compound  space group  system  method  result
Nb3Ru3GeSi2  P-62m  -  N12  density of states N(E) averaged over approximately EF ± 0.4 eV 0.743 states/eV per atom
trigonal BaSi2  P-3m1  neutral Au interstitial, 27-atom cell  LDA  density of states N(E) averaged over approximately EF ± 0.4 eV 0.312 states/eV per atom
Mg4IrRh3  R-3m  neutral iridium vacancy, supercell size: 32 atoms  optB86b-vdW  density of states N(E) averaged over approximately EF ± 0.4 eV 0.787 states/eV per atom
NbMnPt14  P4/mmm  neutral platinum vacancy (site 3 of 5), supercell size: 32 atoms  HSE  density of states N(E) averaged over approximately EF ± 0.4 eV 0.643 states/eV per atom; spin polarisation near the Fermi level -20.28 %; max. atomic spin moment ms 4.376 Bohr magnetons
FePd3  C2/m  cadmium atom occupying a palladium lattice site (site 3 of 3), site fraction 1/24  r²SCAN  density of states N(E) averaged over approximately EF ± 0.4 eV 0.609 states/eV per atom; spin polarisation near the Fermi level -47.34 %; total magnetic moment per cell 34.27 Bohr magnetons; max. atomic spin moment ms 3.599 Bohr magnetons
CrAg7  Fm-3m  neutral silver vacancy (next to 10 Ag and 2 Cr), supercell size: 32 atoms  HSE  density of states N(E) averaged over approximately EF ± 0.4 eV 0.250 states/eV per atom; spin polarisation near the Fermi level -6.68 %; total magnetic moment per cell 18.89 Bohr magnetons; max. atomic spin moment ms 4.313 Bohr magnetons
Ba2Zn6Sn3  P31m  cesium atom occupying a barium lattice site, site fraction 1/6  optB88-vdW  density of states N(E) averaged over approximately EF ± 0.4 eV 0.270 states/eV per atom
Au4Cu4Ge  I4/mmm  In substituting for Au, 1 in 12  optB88-vdW  density of states N(E) averaged over approximately EF ± 0.4 eV 0.310 states/eV per atom
Sr3NbFe2O9  P-3m1  -  HSE  density of states N(E) averaged over approximately EF ± 0.4 eV 0.086 states/eV per atom; spin polarisation near the Fermi level 100 %; max. atomic spin moment ms 3.928 Bohr magnetons
TiFe3Al2  P4/mmm  -  r²SCAN  density of states N(E) averaged over approximately EF ± 0.4 eV 0.712 states/eV per atom; spin polarisation near the Fermi level -41.22 %; max. atomic spin moment ms 1.979 Bohr magnetons
Mo2VO6  P42/mnm  neutral oxygen vacancy (site 1 of 2), supercell size: 36 atoms  GAM  density of states N(E) averaged over approximately EF ± 0.4 eV 0.509 states/eV per atom; spin polarisation near the Fermi level 45.23 %; total magnetic moment per cell 8.33 Bohr magnetons; max. atomic spin moment ms 1.628 Bohr magnetons
LaRu2AlO6  Pmn21  -  r²SCAN  density of states N(E) averaged over approximately EF ± 0.4 eV 0.585 states/eV per atom